Calculated properties

[HISS] BaPdO3(010) [C2/m, monoclinic], slab thickness = 8.4 Å: CBM depth below vacuum = 3.5 eV
[HSE] RbAgGaF6(100) [C2, monoclinic], slab thickness = 11.5 Å: CBM depth below vacuum = 7.4 eV
[MGGAC] Al2TeSe4(101) [I4/m, tetragonal], slab thickness = 9.7 Å: CBM depth below vacuum = 4.0 eV
[HSEsol] CsRb2LaF6(010) [C2/m, monoclinic], slab thickness = 10.5 Å: CBM depth below vacuum = 1.7 eV
[HSE06+D3] TeSe2 [C2], sheet, 3 layers: CBM depth below vacuum = 3.6 eV
[r²SCAN+D3(BJ)] lithium metasilicate (Li2SiO3) [Cmc21, orthorhombic], (110) facet, slab thickness = 14.0 Å: CBM depth below vacuum = 1.0 eV
[r²SCAN+SOC] YMoN3(100) [Ama2, orthorhombic], slab thickness = 5.6 Å: CBM depth below vacuum = 2.9 eV
[HSE] Ge2Bi2Se5(010) [Cm, monoclinic], slab thickness = 11.5 Å: CBM depth below vacuum = 3.6 eV
[r²SCAN] ZrSHBr, isolated sheet (remark: doubtful): CBM depth below vacuum = 4.6 eV
[HSE12s] SbSeCl [P21/m], sheet, 2 layers: CBM depth below vacuum = 4.9 eV
[HSEsol] WMoS4 [Cmm2, orthorhombic], isolated sheet, 3 layers thick: CBM depth below vacuum = 4.1 eV
[r²SCAN] Ag2GeS2Te(010) [Imm2, orthorhombic], slab thickness = 11.9 Å: CBM depth below vacuum = 4.6 eV